At the r2SCAN ΔSCF on r2SCAN+rVV10 geometries level, a Ni atom (in C5H5Ni; bonded to 5 C, and to 3 O of the surface) of the adsorbed product of the step O-H* + NiCp2 → O-Ni(C5H5)* + CpH on hydroxylated α-Al2O3(0001), with 15.3 bridging OH per nm² (coverage 0.73 per nm²) (remark: its lab check passed, but had no case like this; its calibration, in a metal, may not carry over; the product may have lower forms; about the mean of a spin-split line; functionals disagree widely; less sure for a transition metal in a compound) shows a Ni 2p3/2 binding energy (referenced to the vacuum level of the adsorbate-free surface, calibrated to one measured line) of 858.07 eV.
According to r2SCAN ΔSCF on r2SCAN+rVV10 geometries, a surface Ni atom (bonded to 6 Si, and to Ru of the adsorbate; 1.3 Å below the adsorbate-free surface's top heavy atom) beside intact adsorbed RuCp2 on pristine NiSi(010) in the Pnma setting with b as the smallest lattice parameter (surface coverage 0.89 nm⁻²) (remark: its lab check passed, but had no case like this; the thin slab distorts; the surface is metastable, as it has a lower form; partly dissociated, with a bond stretched by over 18%; its calibration, in a metal, may not carry over) has a Ni 2p3/2 binding energy (referenced to the Fermi level, calibrated to one measured line) of 853.38 eV.